{"formula": "Co3Pd", "sg": "No. 123", "xc": "SCAN", "density of states within about 0.2 eV of the Fermi level [states/eV per atom]": 0.622, "mean Fermi velocity [10⁵ m/s]": 4.666, "spin polarisation near the Fermi level [%]": -53.39, "largest spin moment on one atom [μB]": 1.987}
{"formula": "MoCaO3", "sg": "No. 63", "case": "under biaxial strain of -4.5% in the (001) plane", "xc": "DFT (PBE)", "density of states within about 0.2 eV of the Fermi level [states/eV per atom]": 0.398}
{"formula": "Pt2Co3Fe5", "sg": "No. 123", "case": "(001)-plane biaxial strain: -3%, cell clamped out of plane", "xc": "DFT (PBEsol)", "density of states within about 0.2 eV of the Fermi level [states/eV per atom]": 0.827, "spin polarisation near the Fermi level [%]": -50.40, "largest spin moment on one atom [μB]": 2.726, "mean in-plane stress, positive in tension [GPa]": -15.63}
{"formula": "ordered Hf0.4Ti0.6N", "sg": "No. 166", "case": "under biaxial strain of -1% in the (0001) plane", "xc": "DFT (r2SCAN)", "density of states within about 0.2 eV of the Fermi level [states/eV per atom]": 0.403}
{"formula": "TaZrHf2Se8", "case": "2D sheet, +0.5% in-plane uniaxial strain perpendicular to the shortest lattice vector", "xc": "DFT (PBEsol)", "density of states within about 0.2 eV of the Fermi level [states/eV per atom]": 0.312, "energy relative to the unstrained cell [meV/atom]": 0.222, "uniaxial stress, positive in tension [N/m]": 0.352}
{"formula": "CoFeBa2O6", "sg": "No. 225", "xc": "DFT (PBEsol)", "density of states within about 0.2 eV of the Fermi level [states/eV per atom]": 0.489, "spin polarisation near the Fermi level [%]": -58.42, "largest spin moment on one atom [μB]": 2.629}
{"formula": "AlPN2", "sg": "No. 187", "xc": "vdW-DF-cx", "density of states within about 0.2 eV of the Fermi level [states/eV per atom]": 0.379}
{"formula": "ordered CdS0.5Se0.5", "sg": "No. 166", "xc": "revTPSS", "remark": "doubtful", "density of states within about 0.2 eV of the Fermi level [states/eV per atom]": 0.055}
{"formula": "ReSTe", "sg": "No. 187", "xc": "rev-vdW-DF2", "density of states within about 0.2 eV of the Fermi level [states/eV per atom]": 0.867}
{"formula": "fcc Pt", "xc": "PBE+SOC", "density of states within about 0.2 eV of the Fermi level [states/eV per atom]": 1.655, "mean Fermi velocity [10⁵ m/s]": 3.836}
{"formula": "In4N2PSb", "sg": "Cm", "case": "+2% biaxial strain in the (001) plane", "xc": "DFT-LDA", "density of states within about 0.2 eV of the Fermi level [states/eV per atom]": 0.238, "energy relative to the unstrained cell [meV/atom]": 4.814, "mean in-plane stress, positive in tension [GPa]": 1.843}
{"formula": "LaPdIn", "sg": "P-62m", "xc": "PW91", "density of states within about 0.2 eV of the Fermi level [states/eV per atom]": 0.774}